Fe3Ir (R-3m), neutral Fe vacancy, 32-atom cell | DFT (r2SCAN) | mean density of states in a window of roughly ±0.4 eV centred on EF 0.532 states/eV per atom | near-EF spin polarization -29.62 % | net spin magnetisation per cell 73.23 μ_B | maximum spin magnetic moment on a single atom 3.116 μ_B
trigonal In3O2Sr9 (P-3m1), neutral In interstitial, 28-site supercell, all Δμ = 0 relative to the elemental phases | hybrid DFT (HSE06) (remark: doubtful: it includes the strain energy of another functional's geometry) | defect formation energy 2.55 eV
monoclinic Ba2Cu2S5U (C2/m) | DFT (r2SCAN) | maximum spin magnetic moment on a single atom 2.077 μ_B
monoclinic ordered Hf0.5Ti0.5Te2 (P2/m), 2D sheet, 2-layer-thick film | TASK | work function φ 4.70 eV